First-principles data

formula; system; method; remark; sum of O atomic spin populations [electrons]; sum of P atomic spin populations [electrons]; sum of Si atomic spin populations [electrons]
alpha-quartz silicon dioxide; substitutional phosphorus on the oxygen site (PO), charge +1, spin 1, about C1 symmetry; PBEsol on HSE06 geometries; the ground state is unsure; 0.43; 1.46; 0.11